Simulation summary

1. SrAg₂GeS₂Se₂ in #1, (010) plane strained biaxially by -3%: MACE-MPA-0 (machine-learned potential) strain energy 7.162 meV per atom, average in-plane stress (tensile positive) -1.362 GPa
2. HfMo₃V₂N₆ in #156: r²SCAN density of states N(E) averaged over approximately EF ± 0.4 eV 0.435 states/eV per atom
3. GaAl₄AsSb₄ in #160: TASK calculated Eg 0.41 eV
4. Fr3KBr4 in Cmmm, +3% uniaxial strain along [010], other dimensions held: PET-MAD-S 1.6 (machine-learned potential) (remark: doubtful: it relaxed to a cell whose proportions differ from the given one's by over 8%) strain energy 2.421 meV per atom, axial stress under uniaxial loading (tensile positive) 0.515 GPa
5. Ti₂CSb in #194: HISS calculated Eg 0.00 eV
6. TaRu₂Al₂Ge in #139: PBEsol single-crystal elastic constant C33 305.8 GPa, single-crystal elastic constant C44 107.3 GPa, Voigt-Reuss-Hill Poisson ratio ν_VRH 0.288, vL (polycrystal) 5.826 km s⁻¹, vt (polycrystal) 3.176 km s⁻¹, ΘD (elastic) 436.0 K
7. BaMn2F6 in P-31m, spins parallel: PBEsol maximum site-projected spin moment 4.549 Bohr magnetons
8. Ti₅Cr in #65, [001]–[010] shear strain: +4.5%: r²SCAN mean distance to the closest neighbouring atom 2.585 Å, smallest first-neighbour distance of titanium 2.397 Å, longest Ti–neighbour distance in the first coordination sphere 3.387 Å
9. Li₃GaN₂ in #206: DD-RSH-CAM+SOC calculated min. direct gap 4.512 eV; vs experimental value: band gap 4.15 eV (cubic)
10. Hf₃Co₂Li₃ in #189, fixed Hf₃Co₂Cu₃ cell: HSE06 calculated Eg 0.00 eV
11. stannite Cu₂HgGeS₄ in #121, -2% [100] uniaxial strain: PBEsol strain energy 1.266 meV per atom, axial stress under uniaxial loading (tensile positive) -0.939 GPa
12. YGaBr₆ in #225: revPBE0 calculated min. direct gap 2.660 eV
13. Si₅GeSn₄ in #160: HSE06 (remark: doubtful: it includes the strain energy of another functional's geometry) formation energy per atom 0.12 eV/atom
14. Bi₄SnSe₄ in #12: PET-OMat-S (machine-learned potential) Hill-averaged shear modulus GH 11.24 GPa, aggregate Young's modulus Y (VRH) 28.64 GPa, Voigt-Reuss-Hill Poisson ratio ν_VRH 0.274, vL (polycrystal) 2.264 km s⁻¹, vt (polycrystal) 1.263 km s⁻¹, ΘD (elastic) 130.2 K
15. C₂₀H₂₈Cl₂O₄ in #14: HSE06+D3(BJ) calculated Eg 5.16 eV
16. AlGaSnBi2 in P4/nmm: PBEsol lattice constant a 3.883 Å, cell length c 16.99 Å, ρ 8.211 g/cc, mean distance to the closest neighbouring atom 2.992 Å
17. MnSn₂ in #140, (110) plane strained biaxially by +1.2%: PBEsol net magnetic moment μ 0.71 μ_B/atom
18. C₁₃H₁₀N₄O₅ in #5, at 2 gigapascals: r²SCAN+D3(BJ)-ATM (remark: doubtful) electron effective mass 2.87 mₑ
19. CrAg₅ in #12: SevenNet-0 (machine-learned potential) ΘD (elastic) 187.0 K
20. Nb3Al2 in P4/mbm, at 5 GPa: WC density of states N(E) averaged over approximately EF ± 0.2 eV 0.398 states/eV per atom
21. Pb2OF2 in P42/nmc: PBEsol electron effective mass 0.49 mₑ
22. Sn₄SiS₄Se₆ in #156: PET-OMat-S+D3(BJ) (machine-learned potential) Hill-averaged shear modulus GH 19.64 GPa, aggregate Young's modulus Y (VRH) 50.68 GPa, single-crystal elastic constant C11 116.9 GPa, single-crystal elastic constant C12 45.51 GPa, single-crystal elastic constant C13 17.05 GPa, single-crystal elastic constant C33 37.88 GPa
23. VPO₅ in #129: r²SCAN+D3(BJ) photon energy at which the absorption coefficient reaches 10 μm⁻¹ 2.405 eV, reflectance (589 nm) 20.06 %, real part of the complex refractive index at 589 nm 2.610, extinction coefficient k at 589 nm 0.165, real part of the complex refractive index at 193 nm 1.677, extinction coefficient k at 193 nm 1.079
24. Sr₂Pd₄As₃ in #119, at 4 gigapascals: r²SCAN cell volume per atom 20.1 Å^3/atom
25. Li₂Ba₇Sn₂P₁₂O₄₀ in #2: vdW-DF-cx electron effective mass 1.99 mₑ
26. 1T-HfSe2 in P-3m1, +1.5% uniaxial strain along [0001]: optB88-vdW electron effective mass 0.46 mₑ
27. CaWSe4 in I41/a: mBJ calculated Eg 0.81 eV
28. ScBi₂Sb in #36: MACE-MPA-0 (machine-learned potential) (remark: doubtful: it relaxed to a cell whose proportions differ from the given one's by over 8%) Hill-averaged shear modulus GH 11.63 GPa, aggregate Young's modulus Y (VRH) 32.16 GPa, Voigt-Reuss-Hill Poisson ratio ν_VRH 0.382, vL (polycrystal) 2.639 km s⁻¹, vt (polycrystal) 1.153 km s⁻¹, ΘD (elastic) 128.0 K
29. MnGe₂SeTe₂ in #71: TM (remark: not the ground state) net magnetic moment μ 0.83 μ_B/atom
30. La3RhSe2 in I4/mmm: PBEsol+DMFT calculated Eg 0.00 eV
31. EuCo₄P₃ in #123: PBEsol+SOC net magnetic moment μ 0.85 μ_B/atom
32. Mn₃Cu₂Zn₃ in #71: TM net magnetic moment μ 1.31 μ_B/atom